Calculated properties

Compound, Symmetry, Case, Functional, Result
NbWNi2Ge2, Pmn21, -, SevenNet-0 (machine-learned potential), E_form -0.31 eV atom⁻¹
Ti3Ga, Pm-3m, -, r2SCAN+SOC, E_form -0.34 eV atom⁻¹
Sr3MgPd3, Cmcm, -, PET-MAD-S 1.6 (machine-learned potential), modulus of rigidity (Hill average) 20.50 GPa; E_Hill 53.67 GPa; ν_VRH 0.309; v_L (polycrystal) 3.670 km s⁻¹; transverse acoustic velocity v_T in polycrystalline form 1.930 km s⁻¹; Debye temperature from elastic wave velocities 216.5 K
In2GaAlSb4, Pm, "V_Al^{×} (site 2 of 2), 32 atoms per supercell", DFT (PBEsol), calculated E_LUMO − E_HOMO 0.000 eV